With r2SCAN+rVV10, we obtain for the etch step (*Si)2(*SiH)Si(OH) + H2O2(g) → (*Si)2Si(OH)2 + *SiH(OH) (H2O2 breaking the Si-Si dimer bond) on Si(100)-(2×1) surface with every surface dimer terminated by one H per atom (A = 1.18 nm² per surface cell) (remark: not checked against measurements) an adsorption energy before reaction (negative if bound) of -0.43 eV and a ΔE_rxn (separated reactants → product) of -5.59 eV.

Calculations on the reaction O-H* + SiMe3(OMe) → O-SiMe3* + MeOH (first ligand exchange) on amorphous SiO2 surface bearing 4.1 OH groups per nm² (lateral cell area of 1.45 nm²) with HSE06-D3(BJ)//r2SCAN+rVV10 (remark: not checked against measurements; one patch of a glass that a learned potential made) yield an adsorption energy before reaction (negative if bound) of -1.13 eV, a reaction energy from separated reactants to separated products of -0.58 eV, a reaction energy excluding product desorption (separated reactants to adsorbed products) of -0.90 eV and an energy needed to release the adsorbed product into the gas phase of 0.33 eV.